Simulation summary

a Fm-3m HfC(100)/Pnma GeSe(100) Schottky contact was studied in r2SCAN+rVV10 with HSE06 band edges (remark: this method failed a lab check: a barrier's change between two metals on one substrate), where its barrier height Φ_Bn equals 0.83 eV and its barrier height Φ_Bp equals 0.51 eV. Within r2SCAN with HSE06 band edges, the interface between WGe2 and ZnO(10-10) (remark: this method failed its lab check) is found to have a barrier height Φ_Bn of -0.04 eV and a barrier height Φ_Bp of 2.54 eV. the interface between Zr3Si2 and AlGaAs2(110) was studied in r2SCAN with HSE06 band edges (remark: this method failed its lab check), where its barrier height Φ_Bn equals 0.89 eV and its barrier height Φ_Bp equals 0.85 eV. Ti2Cu3 on 3C-SiC(001) was studied in r2SCAN with HSE06 band edges (remark: this method failed its lab check), where its barrier height Φ_Bn equals -0.25 eV and its barrier height Φ_Bp equals 2.47 eV. Within r2SCAN with HSE06 band edges, the interface between Ti2Pd and AlGaN2(0001) (remark: this method failed its lab check) is found to have a barrier height Φ_Bn of 0.45 eV and a barrier height Φ_Bp of 3.74 eV. Within r2SCAN+rVV10 with HSE06 band edges, a Pd(111) coating on SnO2(101) is found to have a barrier height Φ_Bn of 0.32 eV. Within r2SCAN with HSE06 band edges, the interface between HfC and GaSb(110) (remark: this method failed a lab check: a barrier's change between two contacts on one III–V crystal; this method failed a lab check: a barrier's change between two nitrides or other such compounds on Si or Ge) is found to have a barrier height Φ_Bn of 0.66 eV and a barrier height Φ_Bp of -0.13 eV. Within r2SCAN with HSE06 band edges, TiS on Si(001) (remark: this method failed its lab check) is found to have a barrier height Φ_Bn of 0.23 eV and a barrier height Φ_Bp of 0.89 eV. a P6_3/mmc Lu(10-10)/C2/c SrGa4O7(110) Schottky contact was studied in r2SCAN+rVV10 with HSE06 band edges (remark: this method failed a lab check: a barrier's change between two metals on one substrate), where its barrier height Φ_Bn equals 0.08 eV and its barrier height Φ_Bp equals 4.29 eV. Within r2SCAN+rVV10 with HSE06 band edges, a P4/nmm ZrSiS(001)/F-43m AlP(100) Schottky contact (remark: this method failed a lab check: a barrier's change between two metals on one substrate) is found to have a barrier height Φ_Bn of 1.81 eV and a barrier height Φ_Bp of 0.46 eV. the MoSe2 monolayer/AuIn2(111) interface was studied in r2SCAN+rVV10 with HSE06 band edges (remark: this method failed a lab check: a barrier's change between two contacts, against spectra), where its barrier height Φ_Bn equals 0.639 eV and its barrier height Φ_Bp equals 1.166 eV. Within r2SCAN+rVV10 with HSE06 band edges, a NiAl(110) coating on Zr-terminated SrZrO3(010) is found to have a barrier height Φ_Bn of 1.92 eV. Within r2SCAN with HSE06 band edges, the interface between Zr2Rh and β-Ga2O3(100) (remark: this method failed its lab check) is found to have a barrier height Φ_Bn of 0.13 eV and a barrier height Φ_Bp of 4.05 eV. Within r2SCAN with HSE06 band edges, the interface between V5Si3 and Si(110), with segregated B (remark: this method failed its lab check) is found to have a barrier height Φ_Bn of 0.53 eV and a barrier height Φ_Bp of 0.59 eV. the interface between WB2 and GaN(0001) was studied in r2SCAN with HSE06 band edges (remark: this method failed its lab check), where its barrier height Φ_Bn equals 1.24 eV and its barrier height Φ_Bp equals 1.91 eV. P63/mmc Ti2AlC(0001) on F-43m CdSe(110) was studied in r2SCAN+rVV10 with HSE06 band edges (remark: this method failed a lab check: a barrier's change between two metals on one substrate), where its barrier height Φ_Bn equals -0.15 eV and its barrier height Φ_Bp equals 1.54 eV. Within r2SCAN+rVV10 with HSE06 band edges, an Im-3m Fe(110)/I4_1/amd YVO4(100) Schottky contact (remark: this method failed a lab check: a barrier's change between two metals on one substrate) is found to have a barrier height Φ_Bn of 0.63 eV and a barrier height Φ_Bp of 3.82 eV. Within r2SCAN+rVV10 with HSE06 band edges, a P-6m2 WN(0001)/P6_3mc MgTe(11-20) Schottky contact (remark: this method failed a lab check: a barrier's change between two metals on one substrate) is found to have a barrier height Φ_Bn of 0.76 eV and a barrier height Φ_Bp of 2.35 eV. Within r2SCAN+rVV10 with HSE06 band edges, an Os(0001) coating on Ta3N5(011) is found to have a barrier height Φ_Bn of 0.45 eV. Ag(111) on ZnO(10−10) (wurtzite structure) was studied in r2SCAN+rVV10 with HSE06 band edges, where its barrier height Φ_Bn equals 0.38 eV. In the lab, Ag on ZnO shows a Schottky barrier for electrons of 0.99 eV ((000-1) face, chemically cleaned, air exposed, highest value; ideality factor 1.06, I-V). Within r2SCAN with HSE06 band edges, the interface between Fe2B and ZnO(0001) (remark: this method failed its lab check) is found to have a barrier height Φ_Bn of 0.06 eV and a barrier height Φ_Bp of 2.43 eV. the interface between Mo and AlSb(001) was studied in r2SCAN with HSE06 band edges (remark: this method failed a lab check: a barrier's change between two contacts on one III–V crystal; this method failed a lab check: a barrier's change between two nitrides or other such compounds on Si or Ge), where its barrier height Φ_Bn equals 1.04 eV and its barrier height Φ_Bp equals 0.53 eV. Within r2SCAN+rVV10 with HSE06 band edges, Pbcn W2C(101) on Fm-3m K2SnCl6(111) (remark: this method failed a lab check: a barrier's change between two metals on one substrate) is found to have a barrier height Φ_Bn of -0.14 eV and a barrier height Φ_Bp of 3.84 eV. Within r2SCAN+rVV10 with HSE06 band edges, a P-6m2 WN(0001)/P-3m1 BaMg2Bi2(0001) Schottky contact (remark: this method failed a lab check: a barrier's change between two metals on one substrate) is found to have a barrier height Φ_Bn of 0.13 eV.